In3Ga3N4As2 (space group Cm, #8), neutral In vacancy (next to 1 N), 36-atom simulation cell, with respect to the elemental phases; rev-vdW-DF2 (remark: doubtful: it includes the strain energy of another functional's geometry); formation energy: -0.63 eV
CsTaSBr4 (space group C2, #5); PBEsol; shear sound speed (polycrystalline): 1.098 km/s; elastic-constant Debye temperature TD: 114.0 K
CoPt (space group P-3m1, #164), (10-10)-oriented surface, 9.2 Å thick film; HSE06 (remark: doubtful: the cells may differ in a second way, such as a distortion that only some of them made, so their differences needn't come from the stated change); workfunction: 5.17 eV
BaSrTi2Sn4O12 (space group I4mm); r2SCAN (remark: doubtful: the cell and its end members may not have kept one structure); ΔH_mix relative to BaTiSn2O6 (P4mm) and SrTiSn2O6 (P4mm): 1.953 meV per atom
TiRh5Ga4 (space group P4/mmm, #123), (110)-oriented surface, 8.3 Å thick film; MACE-MPA-0 (machine-learned potential); surface energy per unit area: 1.23 J m⁻²
Au3Cd5 (space group C2/c, #15), substitutional Sn impurity at the Cd site (6-fold site), 1 of 20 replaced; r2SCAN; cell parameter a: 12.82 Å; b-axis length: 10.61 Å; cell length c: 5.720 Å; average nearest-neighbor distance at the 6-coordinate dopant site: 2.852 Å; relative variation of the volume per atom: 2.346 %
ScZn2 (space group P63/mmc, #194), neutral Sc vacancy, 36-atom simulation cell, Zn-rich chemical potentials; PBEsol; formation energy: 0.66 eV
RbAg2Cl3, (010)-cut slab, ≈8-Å-thick layer with the outermost Ag substituted by Cu, indices in the ordered crystal's lattice basis; HISS; electron affinity (EA): 2.87 eV
InGa5P6 (space group Pmm2); PBEsol; cell parameter a: 3.891 Å; b-axis length: 11.70 Å; cell length c: 5.502 Å
Eu2PI (space group R-3m, #166), neutral Eu vacancy, 28-atom simulation cell, with respect to the elemental phases; r2SCAN; formation energy: 2.98 eV
ordered Sc2Te2.75Se0.25 (space group C2, #5); r2SCAN (remark: doubtful); CBM effective mass: 0.39 mₑ
Ga2Al6N4SbAs3 (space group Cm, #8); PET-OMat-S (machine-learned potential); E_f: -0.41 eV per atom
VPt4 (space group C2/m, #12), substitutional Hf impurity at the vanadium site, 1 of 6 replaced; r2SCAN; energy of substitution: -1.75 eV
NbGaF6 (space group R-3), neutral Ga vacancy, 32-atom cell; PBEsol (remark: doubtful); total magnetization of the cell: 1 Bohr magnetons; largest local magnetic moment (spin contribution): 0.161 Bohr magnetons
Pd2Al (space group Pnma), (100) surface, 8.1 Å film; HISS+SOC; density of states within about 0.2 eV of the Fermi energy: 0.300 states/eV per atom
Ta2W2Mo3P7 (space group P3m1, #156), neutral native Ta interstitial, 56-atom simulation cell; optB86b-vdW; density of states within about 0.4 eV of the Fermi energy: 0.412 states/eV per atom
CsNbCl6 (space group R-3m, #166), substitutional W impurity at the Nb site, 1 of 4 replaced; r2SCAN0 (remark: doubtful); calculated maximum gap around the Fermi energy: 2.511 eV; calculated electronic gap between occupied and empty levels: 2.511 eV
WTi2VO8 (space group Cmmm, #65); r2SCAN+D3(BJ) (remark: not the ground state); atomic volume: 10.6 Å3/atom
CaCu3Sn4O12 (space group Im-3), Se substituting for O, 1 in 24; HISS; calculated maximum gap around the Fermi energy: 3.244 eV; calculated electronic gap between occupied and empty levels: 3.244 eV; total magnetization of the cell: 6 Bohr magnetons; largest local magnetic moment (spin contribution): 0.797 Bohr magnetons
Ba2AuO4 (space group I4/mmm), (001) surface, 19.3 Å film; PBEsol (remark: doubtful); workfunction: 3.25 eV
Ni5Si, (010)-cut slab, roughly 11 angstroms thick; r2SCAN; density of states within about 0.2 eV of the Fermi energy: 0.827 states/eV per atom; spin polarization around the Fermi energy: -56.20 %; largest local magnetic moment (spin contribution): 0.536 Bohr magnetons
Ca2MgS3 (space group P-3m1), (11-20) surface, 9.7 Å film; LDA (remark: doubtful: it includes the strain energy of another functional's geometry); surface energy per unit area: 1.14 J m⁻²
Ba2ZrTiO6 (space group Fm-3m, #225), substitutional Nb impurity at the Zr site, 1 of 4 replaced; PBEsol (remark: doubtful); energy of substitution: 1.96 eV
Mg5IrPt4 (space group P4/mmm, #123), neutral antisite Mg on the Pt sublattice (next to 8 Mg and 6 Pt), 40-atom simulation cell, with respect to the elemental phases; mBEEF (remark: doubtful: it includes the strain energy of another functional's geometry); formation energy: 1.49 eV